Computed values

Within DFT-HSE06, SrPdTeO₆ (space group No. 149) is found to have a calculated least direct gap of 3.47 eV.
Ag₂SiSeS₂ (space group No. 36) was studied in r2SCAN+rVV10, where its volume equals 22.1 Å³ per atom.
The (110) surface of Ti2WIn (space group Fm-3m) (slab: large) was studied in RPBE, where its adsorption energy of H by RPBE equals -1.00 eV, its adsorption energy of Cl by RPBE equals -2.15 eV and its adsorption energy of H less that of Cl by RPBE equals 1.15 eV.
Within DFT-r2SCAN, calcium ferrite (CaFe₂O₄) is found to have an elongation of the equilibrium shape of 1, a flatness of the equilibrium shape of 1.274, a mean surface energy of the equilibrium shape of 1.15 J/m², a formation energy of a 5 nm particle of -2.043 eV per atom and a sphericity of the equilibrium shape of 0.93.
Interstitial Ga in LaTa7O19 (space group P-6c2) was studied in r2SCAN, against HSE06's band edges, where its defect's deepest level, from the nearer band edge equals 1.40 eV.
Within DFT-r2SCAN, the (100) surface of CaPtSi3 (space group I4mm) (remark: on (100), with the saddle 0.41 eV below the gas) is found to have a barrier to splitting gaseous H2S in r2SCAN of 0.00 eV.
the calcium zirconium platinum arsenide CaZrPt₂As₂ (space group No. 194) was studied in DFT-r2SCAN, where its net magnetic moment equals 0.00 μB per atom.
YMnAl intermetallic (space group No. 74) was studied in r2SCAN+rVV10, where its shear modulus equals 53 GPa and its Young's modulus equals 128 GPa.
Co₄Au₅ intermetallic (space group No. 139) was studied in DFT-r2SCAN, where its bulk modulus equals 156 GPa.
Within r2SCAN+D4, RhGeTe₄(100) (space group No. 12) is found to have a surface energy of 0.22 J/m².
Within DFT-r2SCAN, SrCaSn intermetallic (space group No. 62) is found to have a shear modulus of 22 GPa and a Young's modulus of 53 GPa.
Within DFT-r2SCAN, a hydrogen interstitial in IrGa₃ intermetallic (space group No. 136) (remark: may include the filling of a band) is found to have a binding energy of one added H atom of -0.13 eV.
Within G0W0 with spin-orbit coupling, AgIn₂AsS₂ (space group No. 9) is found to have a calculated band gap of 0.95 eV.
Ba7PbW16O48 (space group C2/m) was studied in DFT-PBEsol, where its formation energy equals -2.36 eV per atom.
The (201) surface of SrLa3Te4 (space group Cmmm) was studied in r2SCAN+rVV10, where its work function equals 2.80 eV.
A (110) slab of Zr₂Nb₂Rh intermetallic (space group No. 139) was studied in DFT-r2SCAN, where its surface energy equals 1.97 J/m².
Within DFT-r2SCAN, a (0001) slab of yttrium ruthenium oxide Y₆RuO₁₂ (space group No. 148) is found to have an ionization potential of 5.67 eV.
the titanium vanadium carbide TiV₃C (space group No. 62) was studied in DFT-r2SCAN, where its volume equals 12.0 Å³ per atom.
In experiments on Mg (P63/mmc), the mean surface energy is 0.79 J/m². Within r2SCAN+rVV10, elemental magnesium(210) (space group No. 213) is found to have a surface energy of 0.82 J/m².
perovskite NdNiO₃ (space group No. 62) was studied in DFT-r2SCAN, where its elongation of the equilibrium shape equals 1.05, its flatness of the equilibrium shape equals 1.019, its share of the equilibrium shape on its main form of face equals 67 %, its mean surface energy of the equilibrium shape equals 1.42 J/m², its formation energy of a 5 nm particle equals -2.323 eV per atom and its sphericity of the equilibrium shape equals 0.92.
Within DFT-r2SCAN, ordered HgTe₀.₂₅Se₀.₇₅(100) (space group No. 31) is found to have an ionization potential of 5.25 eV.
NiPSe3 (space group C2/m) was studied in r2SCAN+rVV10, where its formation energy equals -0.28 eV per atom.
the tantalum niobium lead carbide Ta₇Nb₈PbC₁₆ (space group No. 2) was studied in DFT-r2SCAN, where its density equals 10.90 g/cm³, its energy above competing phases equals 219 meV/atom, its cohesive energy equals 7.67 eV/atom and its states at Fermi level equals 0.31 per eV per atom.
A neutral oxygen-site vacancy in lead titanium oxide Pb₅Ti₅O₁₄ (space group No. 1) (oxygen-rich environment) was studied in r2SCAN+U, where its formation energy equals 5.24 eV.
CaPt₂In₃ intermetallic (space group No. 12) was studied in DFT-r2SCAN, where its density equals 9.57 g/cm³, its energy above competing phases equals 92 meV/atom, its cohesive energy equals 4.12 eV/atom and its states at Fermi level equals 0.40 per eV per atom.
Measurements on ZnWO4 (P2/c) find a density of 7.87 g/cm³. wolframite-type zinc tungsten oxide was studied in r2SCAN+U+rVV10, where its density equals 7.99 g/cm³ and its energy above competing phases equals -72 meV/atom.
A (0001) slab of bismuth indium telluride Bi₄InTe₇ (space group No. 164) was studied in r2SCAN+rVV10, where its surface energy equals 0.16 J/m².
A (100) slab of Ho₄PdGa₁₂ intermetallic (space group No. 229) was studied in RPBE (remark: on the Ga side of (100), next to Ga and Ho), where its barrier to splitting gaseous N2 in RPBE equals 1.09 eV, its barrier to splitting adsorbed N2 in RPBE equals 1.38 eV, its transition-state energy for splitting N2 in RPBE equals 1.094 eV and its energy of N2's fragments side by side in RPBE equals 0.10 eV.
When SrSiO3 (monoclinic, C2/c) is measured, the density is 3.65 g/cm³. SrSiO3 (space group P-1) was studied in r2SCAN+rVV10, where its density equals 3.89 g/cm³, its energy above competing phases equals 10 meV/atom and its cohesive energy equals 6.34 eV/atom.
the bismuth indium oxide Bi₂In₃O₈ (space group No. 6) was studied in DFT-r2SCAN, where its share of the equilibrium shape on its main form of face equals 61 %.
Pb₅Bi₄ intermetallic (space group No. 12) was studied in r2SCAN+rVV10, where its formation energy equals 0.04 eV per atom.
Within DFT-HSE06, the scandium gallium vanadium oxide Sc₁₁Ga₂₀VO₄₈ (space group No. 22) is found to have a calculated band gap of 4.54 eV.